DFT results

Crystal & Symmetry & Functional & Result \\
\hline
Th4Ge3Bi & I4/mmm & r2SCAN+rVV10 & total magnetic moment per atom 0.00 μB/atom \\
Sr2PtO4 & I41/acd & HSE06 & theoretical smallest direct gap 2.05 eV; bandgap calculated with spin–orbit coupling (SOC) 1.89 eV \\